According to one-shot HSE06 on r²SCAN+rVV10 orbitals and geometries, an m-HfO2 (010) slab in vacuum (P21/c, 6 cation layers) (bare slab subjected to a biaxial strain of +1.5%) (remark: not checked against measurements; the k-mesh can miss a band edge) has a mean ionization potential (IP) of the top and bottom surfaces of 8.96 eV, a χ (mean of both faces) of 3.40 eV and a calculated electronic band gap (counting any surface states) of 5.6 eV.